Calculations on nickel trialuminide (NiAl₃) (I4/mmm, tetragonal) with GGA-PBE yield a basal-plane resistivity scaling figure of merit (ρ0λ) of 7.171 10⁻¹⁶ Ω m² and a bulk resistivity × MFP, c direction of 7.843 10⁻¹⁶ Ω m².

Calculations on NbCrCN (P3m1) with GGA-PBE yield a basal-plane resistivity scaling figure of merit (ρ0λ) of 10.94 10⁻¹⁶ Ω m² and a bulk resistivity × MFP, c direction of 19.79 10⁻¹⁶ Ω m².

Calculations on NiRhRu (P3m1, trigonal) (with the lattice vectors of RuCoNi) with GGA-PBE yield a basal-plane resistivity scaling figure of merit (ρ0λ) of 4.094 10⁻¹⁶ Ω m² and a bulk resistivity × MFP, c direction of 5.340 10⁻¹⁶ Ω m².

Calculations on CoMnNi (P3m1, trigonal) with GGA-PBEsol (remark: doubtful) yield a basal-plane resistivity scaling figure of merit (ρ0λ) of 3.546 10⁻¹⁶ Ω m² and a bulk resistivity × MFP, c direction of 6.601 10⁻¹⁶ Ω m².

With GGA-PBEsol, we obtain for δ-tungsten mononitride (P6̄m2, hexagonal) a basal-plane resistivity scaling figure of merit (ρ0λ) of 5.421 10⁻¹⁶ Ω m² and a bulk resistivity × MFP, c direction of 4.838 10⁻¹⁶ Ω m².

Calculations on D022 TaAl3 (I4/mmm) with GGA-PBEsol yield a basal-plane resistivity scaling figure of merit (ρ0λ) of 54.97 10⁻¹⁶ Ω m² and a bulk resistivity × MFP, c direction of 38.33 10⁻¹⁶ Ω m².

With r²SCAN, we obtain for Os (P63/mmc) (at 6 GPa) a basal-plane resistivity scaling figure of merit (ρ0λ) of 6.407 10⁻¹⁶ Ω m² and a bulk resistivity × MFP, c direction of 4.304 10⁻¹⁶ Ω m².

Calculations on CHfNTi (R3m, rhombohedral) with GGA-PBEsol yield a basal-plane resistivity scaling figure of merit (ρ0λ) of 9.809 10⁻¹⁶ Ω m² and a bulk resistivity × MFP, c direction of 9.243 10⁻¹⁶ Ω m².

With GGA-PBEsol, we obtain for AgPt (P6̄m2, hexagonal) (with the lattice vectors of AgAl) a basal-plane resistivity scaling figure of merit (ρ0λ) of 7.428 10⁻¹⁶ Ω m² and a bulk resistivity × MFP, c direction of 23.39 10⁻¹⁶ Ω m².

With GGA-PBE, we obtain for MoNTa (P3m1, trigonal) a basal-plane resistivity scaling figure of merit (ρ0λ) of 7.346 10⁻¹⁶ Ω m² and a bulk resistivity × MFP, c direction of 6.040 10⁻¹⁶ Ω m².

Calculations on Sn2O (P-3m1) with GGA-PBE yield a basal-plane resistivity scaling figure of merit (ρ0λ) of 7.879 10⁻¹⁶ Ω m² and a bulk resistivity × MFP, c direction of 12.26 10⁻¹⁶ Ω m².

Calculations on hcp elemental cadmium with RPBE yield a basal-plane resistivity scaling figure of merit (ρ0λ) of 10.41 10⁻¹⁶ Ω m² and a bulk resistivity × MFP, c direction of 11.79 10⁻¹⁶ Ω m².

Calculations on hcp titanium with LDA (VWN) yield a basal-plane resistivity scaling figure of merit (ρ0λ) of 12.25 10⁻¹⁶ Ω m² and a bulk resistivity × MFP, c direction of 9.684 10⁻¹⁶ Ω m².

With GGA-PBE, we obtain for In2Cu (P-3m1) a basal-plane resistivity scaling figure of merit (ρ0λ) of 8.578 10⁻¹⁶ Ω m² and a bulk resistivity × MFP, c direction of 11.76 10⁻¹⁶ Ω m².

Calculations on IrNiRu (I4mm, tetragonal) with GGA-PBEsol yield a basal-plane resistivity scaling figure of merit (ρ0λ) of 4.136 10⁻¹⁶ Ω m² and a bulk resistivity × MFP, c direction of 6.630 10⁻¹⁶ Ω m².

With GGA-PBE, we obtain for L10 AuCu (P4/mmm) a basal-plane resistivity scaling figure of merit (ρ0λ) of 7.804 10⁻¹⁶ Ω m² and a bulk resistivity × MFP, c direction of 9.042 10⁻¹⁶ Ω m².

With GGA-PBEsol, we obtain for Mo₂TaTi (P4/mmm, tetragonal) a basal-plane resistivity scaling figure of merit (ρ0λ) of 4.845 10⁻¹⁶ Ω m² and a bulk resistivity × MFP, c direction of 4.974 10⁻¹⁶ Ω m².

Calculations on beta-nickel monoaluminide with GGA-PBE yield a basal-plane resistivity scaling figure of merit (ρ0λ) of 7.425 10⁻¹⁶ Ω m² and a bulk resistivity × MFP, c direction of 7.405 10⁻¹⁶ Ω m².

Calculations on CuRu (P6̄m2, hexagonal) with DFT-LDA yield a basal-plane resistivity scaling figure of merit (ρ0λ) of 4.126 10⁻¹⁶ Ω m² and a bulk resistivity × MFP, c direction of 5.960 10⁻¹⁶ Ω m².

With GGA-PBEsol, we obtain for Al₃Cu (I4/mmm, tetragonal) a basal-plane resistivity scaling figure of merit (ρ0λ) of 5.946 10⁻¹⁶ Ω m² and a bulk resistivity × MFP, c direction of 6.774 10⁻¹⁶ Ω m².

With GGA-PBEsol, we obtain for MoW₂ (I4/mmm, tetragonal) (with the lattice vectors of NbW₂) a basal-plane resistivity scaling figure of merit (ρ0λ) of 7.861 10⁻¹⁶ Ω m² and a bulk resistivity × MFP, c direction of 7.694 10⁻¹⁶ Ω m².

Calculations on CHfTi (R3m, rhombohedral) with GGA-PBE yield a basal-plane resistivity scaling figure of merit (ρ0λ) of 11.31 10⁻¹⁶ Ω m² and a bulk resistivity × MFP, c direction of 19.49 10⁻¹⁶ Ω m².

Calculations on 1T-nickel ditelluride (P3̄m1, trigonal) with rev-vdW-DF2 yield a basal-plane resistivity scaling figure of merit (ρ0λ) of 12.33 10⁻¹⁶ Ω m² and a bulk resistivity × MFP, c direction of 12.60 10⁻¹⁶ Ω m².

With GGA-PBE, we obtain for Ag₂Sc (I4/mmm, tetragonal) a basal-plane resistivity scaling figure of merit (ρ0λ) of 16.26 10⁻¹⁶ Ω m² and a bulk resistivity × MFP, c direction of 16.25 10⁻¹⁶ Ω m².

With GGA-PBE, we obtain for aluminium (Al) (P6/mmm, hexagonal) a basal-plane resistivity scaling figure of merit (ρ0λ) of 4.743 10⁻¹⁶ Ω m² and a bulk resistivity × MFP, c direction of 5.439 10⁻¹⁶ Ω m².

With GGA-PBEsol, we obtain for CNbTi (R3m, rhombohedral) a basal-plane resistivity scaling figure of merit (ρ0λ) of 11.27 10⁻¹⁶ Ω m² and a bulk resistivity × MFP, c direction of 8.111 10⁻¹⁶ Ω m².

Calculations on Zr2Cd (I4/mmm) (on the lattice of Zr2Ag) with GGA-PBEsol yield a basal-plane resistivity scaling figure of merit (ρ0λ) of 10.22 10⁻¹⁶ Ω m² and a bulk resistivity × MFP, c direction of 11.13 10⁻¹⁶ Ω m².

Calculations on CrNTi (P3m1, trigonal) with GGA-PBEsol yield a basal-plane resistivity scaling figure of merit (ρ0λ) of 12.15 10⁻¹⁶ Ω m², a bulk resistivity × MFP, c direction of 13.62 10⁻¹⁶ Ω m², a Hill-averaged Poisson ratio of 0.256, an aggregate compressional wave velocity VP of 8.291 km s⁻¹, a polycrystalline transverse sound velocity of 4.752 km s⁻¹ and a ΘD (elastic) of 715.5 K.

With GGA-PBEsol, we obtain for C₂MoV (P3̄m1, trigonal) a basal-plane resistivity scaling figure of merit (ρ0λ) of 7.458 10⁻¹⁶ Ω m² and a bulk resistivity × MFP, c direction of 7.152 10⁻¹⁶ Ω m².

Calculations on AlB2-type magnesium diboride (under 9 GPa pressure) with GGA-PBE yield a basal-plane resistivity scaling figure of merit (ρ0λ) of 8.250 10⁻¹⁶ Ω m² and a bulk resistivity × MFP, c direction of 9.793 10⁻¹⁶ Ω m².

With PBE+D3(BJ), we obtain for vanadium(IV) selenide (VSe₂) (P3̄m1, trigonal) (remark: not the ground state) a basal-plane resistivity scaling figure of merit (ρ0λ) of 12.32 10⁻¹⁶ Ω m².

With DFT-LDA, we obtain for β-tin Si (I41/amd) a basal-plane resistivity scaling figure of merit (ρ0λ) of 6.135 10⁻¹⁶ Ω m² and a bulk resistivity × MFP, c direction of 6.112 10⁻¹⁶ Ω m².